Computed values

compound, case, method, remark, result
bare Cu(111) surface, "reaction HfI4 → HfI3* + I* at a full inhibitor layer of butylphosphonic acid (bound by BuPO3H2 → PC4H10O3* + ½ H2; 5.4 per nm²), supercell area 1.48 nm², p_gas = 10 Pa", transition-state theory on r²SCAN+rVV10, "not checked against measurements; a higher saddle may lie on the way; a product has no bond to the surface, and might desorb; a surface atom is drawn up, over an unknown barrier; an inhibitor lifts off the surface, over an unknown barrier; an unconfirmed saddle; includes a rearrangement of the surface; the inhibitors move aside, over an unknown barrier; with estimated vibrations", common logarithm of the rate coefficient for the reverse process (per second) at 250 °C 6.9
bare Ru(0001) surface, "reaction Hf(NMe2)4 → C8H23HfN4* + H* (by C-H scission; Hf(NMe2)4 = tetrakis(dimethylamido)hafnium) at a full inhibitor layer of diethyl disulfide (bound by Et2S2 → 2 C2H5S*; 2.5 per nm²), less one molecule per cell,, supercell area 1.57 nm², p_gas = 10 Pa", transition-state theory on rev-vdW-DF2//r²SCAN+rVV10, not checked against measurements; an unconfirmed saddle; no path to this product was searched; with estimated vibrations, common logarithm of the rate coefficient for the reverse process (per second) at 250 °C 3.6
bare TiN(100) slab, "reaction RuO4 → RuO3* + O* at a full inhibitor layer of diethyl sulfide (bound by Et2S → C2H5S* + C2H5*; 2.2 per nm²), supercell area 1.78 nm², p_gas = 10 Pa", transition-state theory on rev-vdW-DF2//r²SCAN+rVV10, not checked against measurements; an unconfirmed saddle; other bonds change too; with estimated vibrations, common logarithm of the rate coefficient for the reverse process (per second) at 250 °C 5.9; log10 γ (γ = reaction probability per collision) at 250 °C 0.0
a-Al2O3 (7.2 OH/nm²), "reaction O-H* + SiMe3(NMe2) → O-SiMe3* + HNMe2 (SiMe3(NMe2) = (dimethylamino)trimethylsilane), supercell area 1.11 nm², p_gas = 10 Pa", transition-state theory on HSE06-D3(BJ)//r²SCAN+rVV10, r2SCAN+rVV10 missed its lab check on sticking probabilities; one patch of a glass that a learned potential made; the saddle may be that of another motion; the slab has a lower form, common logarithm of the rate coefficient for the reverse process (per second) at 250 °C -3.8